MgHgO2 [R-3m] by PBEsol+D3(BJ) (remark: without LO-TO splitting) -> top zone-centre optical mode 682 1/cm